r²SCAN+rVV10 gives atomic Cl adsorbed on Si(111), with one OH on each top Si atom (coverage 0.87 per nm²) (remark: a self-trapped state could be lower; the gap nearly closes, so it's sensitive to the cell and method; an idealized termination) a d_min(H···Cl) for O-H···Cl hydrogen bonds donated by the surface of 1.94 Å.